Calculated properties

r²SCAN predicts that a Hf atom (bonded to 6 O at 2.05 to 2.28 Å; 2.3 Å from the defect's centre; 5.4 Å into the orthorhombic Hf0.5Zr0.5O2 from the electrode's outer plane that the polarization points away from) at an O vacancy (4.0 Å into the orthorhombic Hf0.5Zr0.5O2 from the electrode's outer plane that the polarization points away from) in a stack of orthorhombic Hf0.5Zr0.5O2 between TiN(111) electrodes with 5.6 more O per nm² (remark: one small model of the interface; the oxide has a head-to-head domain wall) has a Bader partial charge q of hafnium (ground state) of 2.57 e.
optB88-vdW on rev-vdW-DF2 geometries predicts that an ordered monolayer of the carboxylic acid C7HF5O2 (R-COOH → RCOO* + ½ H2, R = pentafluorophenyl) on clean Rh(111) (4.02 molecules per nm², 2 per cell) (remark: this kind of calculation missed its lab check; such changes were mostly too negative; noisy by about 0.05 eV) has an overlayer-induced change in work function ΔW of 0.17 eV.
r²SCAN predicts that an O atom (bonded to 3 In; 3.70 Å from the defect) at interstitial H (charge -1; as H on metal; nearest metals In at 1.9 Å, In at 2.7 Å, In at 2.9 Å, In at 3.1 Å and In at 3.2 Å) in amorphous In2O3 (remark: such values missed their lab check; a learned potential made the glass; usually not the lowest form at this charge; the sign means little, as η is near 1) has a NQCC C_Q for ¹⁷O of 1.90 MHz and a quadrupole asymmetry parameter η of 0.94.
r2SCAN ΔSCF on r2SCAN+rVV10 geometries predicts that a Cl atom (bonded to 2 Zr of the surface) of reacted PCl3 (split into Cl2P (on O and Zr) and Cl (on Zr)) on bare m-ZrO2(-111) surface (coverage 0.75 per nm²) (remark: its lab check passed, but had no case like this; other products may be lower) has a Cl 2p3/2 binding energy (referenced to the vacuum level of the adsorbate-free surface, calibrated to one measured line) of 203.26 eV.
HSE06 on r2SCAN geometries predicts that an In atom (bonded to 5 O; 3.86 Å from the defect) at an O vacancy holding one H (charge +1; as H on metal; the missing O was bonded to 2 In, 1 Ga and 1 Zn; nearest metals Ga at 2.1 Å, In at 2.2 Å, Zn at 2.3 Å, In at 2.9 Å and Ga at 3.5 Å) in amorphous In-Ga-Zn-O (In:Ga:Zn = 2:3:1) (remark: such values missed their lab check, which had only other elements; a learned potential made the glass) has a C_Q (e²qQ/h) of ¹¹⁵In of 178 MHz.
LAK on r2SCAN geometries predicts that a Ga atom (bonded to 5 O; 3.64 Å from the defect) at interstitial H (charge -1; as H on metal; nearest metals Ga at 1.6 Å, In at 2.5 Å, Ga at 2.7 Å, Ga at 2.8 Å and In at 3.5 Å) in amorphous ternary oxide containing indium and gallium in a mole ratio of 1 to 2 (remark: such values missed their lab check; a learned potential made the glass; usually not the lowest form at this charge; includes a lasting rearrangement of the glass) has a ⁷¹Ga quadrupolar coupling constant C_Q of -24.8 MHz.
GGA-PBEsol gives the band of the O-H stretch of weakly hydrogen-bonded OH bonded to Si (the higher in wavenumber of 2 such; 2 modes per cell) at the reacting site before the step O-H* + HfCp(NMe2)3 → O-Hf(C5H5)(NMe2)2* + HNMe2 on OH-terminated α-cristobalite SiO2(101) with 4.9 single Si-OH groups per nm² (1.6 nm² cell) (remark: such values missed their lab check in r2SCAN+rVV10) a harmonic freq. (intensity-weighted avg.) of 3589 cm-1.
HSE predicts that Pt on Ga's site in zinc-blende GaAs [F-43m] (in its lowest form at each charge) (remark: the spin is unsure) has a (+/0) charge transition level above the VBM of 0.20 eV, a pressure coefficient of ε(+1/0) − EV of 4 meV/GPa and a pressure dependence of the (+1/0) level depth below EC, d(EC − ET)/dP of 113 meV/GPa.
HSE06 on r2SCAN geometries predicts that a Zn atom (bonded to 4 O at 1.92 to 2.08 Å) in amorphous Ga-Zn oxide (Ga:Zn = 1:2) (defect-free, quenched sample 3) (remark: such values missed their lab check; a learned potential made the glass) has a nuclear quadrupole coupling constant C_Q of ⁶⁷Zn of 20.4 MHz.
r²SCAN gives C on O's site next to C on O's site in HfZrO4 [Pc] (polar orthorhombic phase, Hf and Zr in alternate (001) planes, charge +4, at a 4-fold site of O, C1 symmetry, local vibrational mode: the highest of 4, shared by the defect's C and C) (remark: its lab check passed, but had no case like this; the structure may be metastable in r2SCAN) a harmonic vibrational frequency shift on substituting ¹³C for both ¹²C atoms of the defect of -58.2 cm-1.
ωB97X-D3(BJ) gives the transition state for conversion of Nb(CH3O)2Cl3 and CH3OH into Nb(CH3O)3Cl2 and HCl by homogeneous vapor-phase protonolysis (singlet path) a Nb-Cl distance (breaking bond) of 2.92 angstrom, an order of the breaking niobium-chlorine bond from Mayer analysis of 0.39, a H-O distance (breaking bond) of 1.48 angstrom, an order of the breaking hydrogen-oxygen bond from Mayer analysis of 0.17, a length of the forming Nb–O bond of 2.00 angstrom and a MBO of the forming Nb–O bond of 0.69.
transition-state theory on r2SCAN+rVV10 predicts that the reaction Se-Se + H2S → Se-SH + H-Se of one molecule with one Se-Se bond in amorphous GeSe2 (at one 2.36 Å bond picked as typical, with the attacked Se bonded to 1 Ge and 1 Se, and the leaving Se to 1 Se and 1 Ge at an angle of 101° to the bond) (remark: not checked against measurements; a learned potential made the glass; other bonds change too; the highest of 2 saddles; a higher saddle may lie on the way; no tunnelling or back reaction) has a lg A at 900 °C (prefactor A in s⁻¹, incl. ZPVE contribution) of 12.2.
r²SCAN predicts that a Ga atom (with a share of the trapped electrons; neighbours O at 1.88, 1.90, 2.06 and 2.08 Å; nearest metal Ga at 2.41 Å; 3.46 Å from the defect) at interstitial H (charge -1; as a hydroxyl; nearest metals Ga at 2.4 Å, Ga at 2.6 Å, Ga at 2.6 Å, Ga at 2.7 Å and Ga at 2.8 Å) in amorphous Ga2O3 (remark: a learned potential made the glass; metals trap two of the electrons; includes a lasting rearrangement of the glass) has a ns(defect) − ns(no defect) within the same atom's sphere of 0.09.
HSE06 ΔSCF on r2SCAN+rVV10 geometries predicts that a surface Al atom (bonded to 5 O, and to Br of the adsorbate; 1.6 Å below the adsorbate-free surface's top heavy atom) beside reacted HBr (split into Br (on Al) and H (on O)) on hydroxylated α-Al2O3(1-102), with 4.1 terminal OH and 4.1 bridging OH per nm² (coverage 0.82 per nm²) (remark: its lab check passed, but had no case like this; its calibration, in a metal, may not carry over; other products may be lower) has an Al 2p3/2 binding energy (referenced to the vacuum level of the adsorbate-free surface, calibrated to one measured line) of 79.27 eV.
GGA-PBEsol predicts that vacancy-compensated Lu-doped Pca2₁ HfO2, Lu on 6.25% of cation sites and vacancies on 1.56% of O sites ((111) film at -2% biaxial strain, one quasi-random Hf30Lu2O63 cell, single domain, axis 1 the long one and 3 along the polarization as counted from fluorite) (remark: not checked against measurements) has an elastic constant C11 of 416 GPa, an elastic constant C22 of 398 GPa, an elastic constant C33 of 391 GPa, an elastic constant C23 of 141 GPa, an elastic constant C13 of 142 GPa and an elastic constant C12 of 178 GPa.
r2SCAN+rVV10 gives an isolated Fe adatom on Ta(100) (remark: functionals disagree on its spin) a dTS(ad–Ta), shortest, lowest-barrier hop of 2.25 angstrom, an elevation above the unadsorbed surface's outermost atom at the activated state of the easiest hop of 0.92 angstrom, a Bader charge at the transition state of the lowest-barrier hop of -0.66 e and a magnitude of the Hirshfeld atomic spin population N↑ − N↓ of the adatom at the easiest hop's saddle point of 2.04 Bohr magnetons.
LDA on r2SCAN+rVV10 geometries gives a capacitor at V = 0 (film: wurtzite Al0.67Sc0.33N (0001), both electrodes: TiN (111) with Ti termination) (8 cation planes thick, ordered alloy with zigzag chains of the rarer cation, rock-salt TiN strained to fit the film, abrupt single-domain model, with Al in place of all the outermost cations at its top interface, polarized toward the top interface) (remark: the same calculation in HSE06 missed its lab check; the electrode is strained by up to 5.6%) an electron barrier Φe at the interface with negative bound polarization charge of 0.40 eV, an EC − EF at the interface that the polarisation points towards of 1.33 eV, a p-type Schottky barrier with polarisation pointing away from the interface of 2.40 eV and a p-type Schottky barrier with polarisation pointing towards the interface of 1.46 eV.
HSE06 ΔSCF on r2SCAN+rVV10 geometries predicts that an I atom (in H2ISi; bonded to Si, and to Zn of the surface) of reacted SiH2I2 (split into H2ISi (on O and Zn) and I (on Zn)) on wurtzite (B4) ZnO with a bare (10-10) surface (coverage 0.75 per nm²) (remark: not checked against measurements; other products may be lower) has a chemical shift ΔEb of the iodine 3d5/2 binding energy relative to iodine bonded to silicon in SiH2I2 vapour of -0.78 eV.
binary-encounter-Bethe (BEB) theory on G0W0 levels//ωB97X-D3(BJ) gives gaseous As(NH2)2 (name: diamidoarsenic) (remark: not checked against measurements) an incident electron energy at maximum ionization cross section of 68 eV.
DD-r2SCAN gives a magnesium-vacancy complex in cubic diamond (carbon) (net spin 1 μB at charge +1 and 0 μB at charge 0) (remark: the spin is unsure; may be a broken-symmetry spin state) a (+/0) charge transition level above the VBM of 0.45 eV and a (+/0) charge transition level below the CBM of 5.13 eV.
HSE gives a complex of a phosphorus substitutional and an arsenic substitutional in diamond-cubic germanium [Fd-3m] (net spin 1 μB at charge +1 and 0 μB at charge 0, in a metastable form at charge 0) (remark: the pair isn't bound at some charges; from an extrapolated curve; such barriers missed their lab check, and real ones can be far lower) a classical activation energy for electron capture at charge +1, from the CC diagram of 0.12 eV.
r²SCAN gives an O atom (bonded to 2 In and 1 Zn; 3.43 Å from the defect) at an O vacancy holding two H (charge 0; as two H on metals; the missing O was bonded to 1 Ga and 3 Zn; nearest metals Zn at 1.9 Å, Zn at 2.0 Å, Zn at 2.5 Å, Ga at 3.2 Å and Zn at 3.3 Å) in amorphous In-Ga-Zn oxide (In:Ga:Zn = 2:1:3) (remark: not checked against measurements; a learned potential made the glass; with the core hole its sign may differ) an initial-state O 1s core-level shift (CLS) from the mean O binding energy in the defect-free film of -0.26 eV and an initial-state oxygen 1s core-electron binding energy minus that of the same atom without the defect of 0.23 eV.
LDA predicts that tetragonal P42/nmc HfO2 in which N replaces 3.12% and F replaces 3.12% of the anions (stress-free, Hf32O60N2F2 cell) (remark: the same calculation in r2SCAN+rVV10 missed its lab check; the tetragonal cell is distorted, and is tetragonal only on average) has a relative energy (polar Pca2_1 phase = 0) of 57.4 meV per formula unit.
RPBE on rescaled r2SCAN geometries predicts that a suspended (0001)-oriented film, 1.28 nm in thickness, of tungsten monocarbide [P-6m2] (9 atomic layers, both faces W-terminated, with 6.8 F atoms/nm² adsorbed in an ordered layer on the top face, 300 K, current along [1-100]) (remark: not checked against measurements) has a ballistic conductance per width G/W at -0.2 eV relative to the Fermi level of 5.72 G₀/nm, a ballistic conductance per width G/W at -0.1 eV relative to the Fermi level of 5.62 G₀/nm, a ballistic conductance per width G/W at +0.1 eV relative to the Fermi level of 6.31 G₀/nm and a ballistic conductance per width G/W at +0.2 eV relative to the Fermi level of 6.50 G₀/nm.